Computed values

OFR2 predicts that Ti2Rh4SiGe (space group Cmmm) (+1.5% biaxial strain in the (001) plane) has a volume of 14 Å³/atom.
LDA+SOC gives KTlGeCl6 (space group F-43m) an energy of formation of -1.3 eV/atom.
DFT-HSE06 gives IrSnTe$_4$ (space group C2/m) (uniaxial strain ε = +1.5% along [001]) a density of states within about 0.2 eV of the Fermi level of 0.352 states/eV per atom, an energy relative to the unstrained cell of 1.891 meV/atom and a uniaxial stress, positive in tension of 1.475 GPa.
DFT-r2SCAN gives Au$_3$Cu (space group Cmmm) an electron-phonon coupling constant λ of 0.258 and an electrons' mean free path at 300 K of 23.22 nm.
DFT (LDA) predicts that Y$_2$C electride (space group R$\bar{3}$m) (biaxially strained by -1.6% in the (0001) plane) has a lowest optical phonon at the zone centre (negative if imaginary) of 141.4 cm⁻¹.
DFT-HSE06 predicts that CdZn$_2$S$_2$Se (space group C222) (biaxially strained by +1.5% in the (001) plane) (remark: without LO-TO splitting) has a top optical phonon of 310 cm-1.
MACE-MPA-0 (machine-learned potential) predicts that NiCu$_3$In$_2$ (space group P$\bar{3}$m1) (biaxially strained by +2.4% in the (10$\bar{1}$0) plane) (remark: without LO-TO splitting) has a top optical phonon of 182 cm-1.
DFT-r2SCAN predicts that Ti$_4$W$_5$ (space group P$\bar{3}$m1) (remark: without LO-TO splitting) has a top optical phonon of 251 cm-1.
DFT-r2SCAN predicts that FeCu$_4$S$_4$ (space group I$\bar{4}$2m) (uniaxial strain ε = +3% along [001]) has a net moment of 0.4 μB/atom.
DD-r2SCANH gives Ba$_2$SnPbO$_6$ (space group C2/m) (uniaxial strain ε = +1% along [100]) a theoretical smallest direct gap of 1.857 eV.
SCAN predicts that Ti$_2$C (space group Cmcm) has a density of states within about 0.2 eV of the Fermi level of 0.474 states/eV per atom.
DFT-HSE06 predicts that CaAuZn$_2$Sn (space group I4mm) has a lowest optical phonon at the zone centre (negative if imaginary) of 55.28 cm⁻¹.